With rev-vdW-DF2, we obtain for the reaction H2O* + O* → 2 OH* on Sc/Si-terminated ScSi(010) (axes c < a < b) a d_TS(O-H), breaking bond of 1.11 Å, a length of the forming H-O bond in the transition state of 1.44 Å, an imaginary frequency of the transition state (magnitude, rigid slab) of 191 cm-1 and a net atomic Bader charges summed over the adsorbate in the transition state of -1.37 e.
Calculations on tetragonal P42/nmc Hf0.5Zr0.5O2 with Co substituting 9.38% of the cation sites and charge-compensating vacancies on 4.69% of the O sites (stress-free, one quasi-random Zr15Hf14Co3O61 cell) with r²SCAN (remark: the same calculation in r2SCAN+rVV10 missed its lab check) yield an energy relative to the polar o-phase (Pca2_1) of -20.8 meV per formula unit.
With transition-state theory on r2SCAN+rVV10, we obtain for isopropoxodimethylaluminium adsorbed on a full inhibitor layer of acetylacetone (enol) (bound by Hacac + OH* → C5H7O2* + H2O; 3.6 per nm²), less one molecule per cell, on amorphous Al2O3 surface bearing 7.2 OH groups per nm² (1.11 nm² cell) (remark: not checked against measurements; a better pose may have been missed; one patch of a glass that a learned potential made; the slab has a lower form; with estimated vibrations) a k_B T² d ln k_des/dT for molecular desorption at 250 °C of 1.32 eV, a lg(A/s⁻¹) for desorption of the undissociated molecule, T = 250 °C of 20.6, a log10 k_des (k_des in s⁻¹) for desorption of the intact molecule at 150 °C of 4.9, a log10 k_des (k_des in s⁻¹) for desorption of the intact molecule at 250 °C of 7.9 and a log10 k_des (k_des in s⁻¹) for desorption of the intact molecule at 350 °C of 10.0.
Calculations on antipolar Pbca Hf0.5Zr0.5O2 co-doped with 3.12% Al and 3.12% Ga on the cation sublattice and charge-compensated by 1.56% vacancies on the O sublattice (stress-free, one quasi-random Hf15Zr15AlGaO63 cell) with r²SCAN (remark: not checked against measurements) yield a theoretical E_g (counting any defect levels) of 4.21 eV.
With rev-vdW-DF2, we obtain for the reaction CH3CH2C(O)CCHCHCH* → CH3CH2C(O)CCHCHC* + H* on Co(0001) (remark: this method missed its lab check) an activation barrier relative to the adsorbed reactant of 0.46 eV.
With PBEsol, we obtain for rutile TiO2 with 1 Al for Ti and 1 F for O in 8 formula units (lowest arrangement found, (110) film at 0% biaxial strain, space group Cm) (remark: not checked against measurements) a lowest optical phonon frequency ω(Γ) for the 24-atom cell with no LO-TO correction of 63 cm-1 and a max. optical phonon freq. at Γ (24-atom cell, no NAC) of 810 cm-1.
With optB88-vdW//r2SCAN+rVV10, we obtain for the reaction [C2H3O2]* + MoF6 → F* + [C2H3O2]MoF5* at a full inhibitor layer of acetic acid (bound by AcOH → C2H3O2* + ½ H2; 5.6 per nm²), less one molecule per cell, on clean TiN (100) facet (1.78 nm² cell) (remark: not checked against measurements) an E_TS − E(separated reactants) of -1.48 eV and a reaction barrier from the adsorbed state of 1.99 eV.
Calculations on the gas-phase electron-impact dissociative ionization GaH3(AsH3) + e⁻ → AsH3⁺ + GaH3 + 2e⁻ with PBE0-D3(BJ)//ωB97X-D3(BJ) (remark: not checked against measurements) yield a thermodynamic threshold (T = 0 K) of 10.13 eV.